Calculated properties

Crystal; Space group; Case; Method; Result
Be3Pb3S2Se4; Cm; +1.5% strain along [010], no Poisson relaxation; PBEsol; "directionally averaged hole effective mass (harmonic mean) 0.574 mₑ; median optical excitation energy 4.120 eV; strain-induced change in total energy 1.111 meV atom⁻¹; uniaxial stress σ (positive in tension) 1.014 GPa"
BiAu2Ba4P; Pmmm; -; MACE-MPA-0 (machine-learned potential); "C44 10.37 GPa; Poisson's ratio from the Hill-averaged bulk and shear moduli 0.283; polycrystalline P-wave velocity 2.478 km s⁻¹; shear sound speed (polycrystalline) 1.364 km s⁻¹; elastic Debye temperature θD 139.2 K"